formula	system	method	remark	shortest distance from the molecule's O to the surface's H [Å]	net Bader charge of the adsorbed molecule [e]
a-SiO2 (4.1 OH/nm²)	dicarbonyl(cyclopentadienyl)cobalt adsorbed, 1.45 nm² supercell	r2SCAN+rVV10	one patch of a glass that a learned potential made; the slab has a lower form	2.02	0.07